Within r2SCAN, Sc3Ni4B4C3 [I4/mmm, no. 139] is found to have a ⟨q_Bader⟩(Sc) of 1.78 e, a ⟨q_Bader⟩(Ni) of -0.13 e, a ⟨q_Bader⟩(B) of 0.55 e and a ⟨q_Bader⟩(C) of -2.34 e.
Within r2SCAN, FrSeO2F [P21/m, no. 11] is found to have a conduction-band effective mass of 1.60 m0.
Within r2SCAN, HfPdAs [P-62m, no. 189] is found to have a ⟨q_Bader⟩(Hf) of 1.62 e, a ⟨q_Bader⟩(Pd) of -0.62 e and a ⟨q_Bader⟩(As) of -1.00 e.
Within r2SCAN+rVV10, FrK2As [Fm-3m, no. 225] is found to have a density-of-states mass of conduction electrons of 0.14 m0, a CB effective density of states at room temperature of 1.3e+18 cm⁻³, an E_CB2 − E_CB1 of 1.22 eV, a hole effective mass m_p* of 1.1 m0, a hole density-of-states effective mass of 13 m0 and a valence band effective density of states N_v at room temperature of 1.2e+21 cm⁻³.
Zr2Rh4Ir2B [I4/mmm, no. 139] was studied in r2SCAN, where its L* (CIELAB colour) equals 76, its a* value equals 4, its colour coordinate b* equals -6 and its C* value in CIELAB color space equals 7.
Within r2SCAN shifted to the HSE06 gap, LiSrNb2O6F [I-4m2, no. 119] is found to have a RI at 589 nm (polarization ⊥ c) of 2.00 and a c-axis refractive index at 589 nm of 1.97.
ordered ScIr2Ga0.5Al0.5 [P4/mmm, no. 123] was studied in r2SCAN, where its C11 equals 365 GPa, its C12 equals 126 GPa, its C13 equals 145 GPa, its C33 equals 347 GPa, its C44 equals 119 GPa and its C66 equals 101 GPa.
Within r2SCAN+rVV10, C10H6N2O4S2 [P21/c] is found to have an energy above hull (E_hull) of 260 meV atom⁻¹, a cohesive energy of the solid of 5.19 eV atom⁻¹ and a mass density of 1.78 g cm⁻³.